Q: What does r²SCAN+rVV10 give for a surface O atom (bonded to H and Si, and to Hf of the adsorbate; level with the adsorbate-free surface's top heavy atom) beside reacted Hf(OEt)4 (turned into C8H21HfO4 (with H from the slab, on O)) on hydroxylated α-cristobalite SiO$_2$(101) (single silanols, 4.9 OH/nm²) (coverage = 0.61/nm2) (remark: other products may be lower)?
A: The bond length O-H is 0.97 Å, the bond length O-Si is 1.65 Å and the bond length O-Hf (to the adsorbate) is 2.47 Å.